Computed values

| Compound | Space group | Functional | Electron band mass [m0] |
|---|---|---|---|
| Ba₂Mg₂P₂O | #139 | GAM | 0.22 |